Within r2SCAN meta-GGA, Ho2CuGe4O12 (P-1) (at 600 K) is found to have a frequency at which the normalised accumulated lattice thermal conductivity for 100 nm crystallites reaches 50% of 60 cm^-1 and a frequency at which the normalised accumulated lattice thermal conductivity for 100 nm crystallites reaches 90% of 265 cm^-1.
Within r2SCAN meta-GGA, Mg3TeO6 (R-3) is found to have a percent change in lattice parameter a per 1% change in volume of 0.31 and a percentage change in lattice constant c for a volume change of 1% of 0.38.